DFT results

Calculations on the etch step (*O)3Si(CH3) + HF(g) + H2O(g) → (*O)3SiF + CH4(g) + H2O(g) (HF replacing CH3, with H2O as the proton's relay) on α-cristobalite SiO2(101) with 4.9 single silanols per nm² (1.63 nm² cell) with HSE06-D3(BJ)//r2SCAN+rVV10 with a ωB97M-V cluster correction (remark: not checked against measurements; other bonds change too) yield a reaction energy (from the separated reactants to the separated products) of -1.34 eV, a reaction energy (from the separated reactants to the adsorbed products, before desorption) of -1.79 eV and a desorption energy of both gaseous products of 0.45 eV.
With rev-vdW-DF2, we obtain for the reaction HfCp(NH)Cl2* → HfCp(NH)Cl* + Cl* on Hf/N-terminated HfN(100) (remark: this method puts whole depositions too far uphill) a reaction energy (each species adsorbed separately) of -0.18 eV.
Calculations on the etch step *RuF3 + *F → RuF4(g) (the Ru is an adatom, and takes F from the terrace) on RuAl(110), terrace coverage 4.0 F/nm² (A = 1.00 nm² per surface cell) with RPBE//r2SCAN+rVV10 (remark: not checked against measurements; its electronic state is in doubt; r2SCAN+rVV10's magnetism here may be an artefact; the open-shell product is less sure) yield a reaction energy (to the separated products) of 3.98 eV and a desorption energy of the gaseous product of 2.83 eV.
With optB88-vdW//rev-vdW-DF2, we obtain for the reaction C2* → 2 C* on Rh(100) (remark: not checked against measurements) a reaction energy (each species adsorbed separately) of -1.68 eV.